Computed values

Formula; Symmetry; Case; Functional; Remark; Result
tetragonal niobium disulfide; P42/mnm; (001) face, 9.9 Å thick film; PBE; -; density of states within about 0.2 eV of the Fermi level 0.419 states/eV per atom
rock-salt tin arsenide; -; (001) face, 17.1 Å thick film; PBEsol; doubtful; density of states within about 0.2 eV of the Fermi level 0.500 states/eV per atom
copper; -; (001) face, 9.1 Å thick film; r2SCAN; -; density of states within about 0.2 eV of the Fermi level 0.266 states/eV per atom
FeCo2Ni3; P4mm; -; AM05; -; "density of states within about 0.2 eV of the Fermi level 1.102 states/eV per atom; spin polarisation near the Fermi level -65.75 %; largest spin moment on one atom 2.483 μB"
monoclinic TiTaSi4 (titanium tantalum silicide); P21/m; (010) face, 3.6 Å thick film; LDA; -; density of states within about 0.2 eV of the Fermi level 0.594 states/eV per atom
monoclinic Pt2SSe3; Pm; -; PBE; -; density of states within about 0.2 eV of the Fermi level 0.191 states/eV per atom
orthorhombic Mo2AsP; Pmc21; (010) face, 6.4 Å thick film; PBE; -; density of states within about 0.2 eV of the Fermi level 0.701 states/eV per atom
trigonal PbGeCTe; P3m1; 2D sheet, 2 layers thick; PBE; -; density of states within about 0.2 eV of the Fermi level 0.246 states/eV per atom